{"compound": "NbSbO4Cl2", "space_group": "Pm, #6", "method": "r2SCAN+rVV10", "formation enthalpy [eV/atom]": -1.88}